Computed values

compound	case	theory	remark	activation energy for molecular desorption from the Arrhenius equation at 250 °C [eV]	log10(k_des/s⁻¹) for molecular desorption at 150 °C	log10(k_des/s⁻¹) for molecular desorption at 250 °C	log10(k_des/s⁻¹) for molecular desorption at 350 °C
amorphous SiO2 with 4.1 OH per nm²	Mo(C6H6)2 adsorbed on a full inhibitor layer of (dimethylamino)trimethylsilane (bound by SiMe3(NMe2) + H* → SiC3H9* + C2H7N; 2.8 per nm²), less one molecule per cell,, 1.45 nm² cell	transition-state theory on rev-vdW-DF2//r²SCAN+rVV10	not checked against measurements; a structure isn't fully relaxed; one patch of a glass that a learned potential made; the slab has a lower form; with estimated vibrations	0.53	10.1	11.4	12.2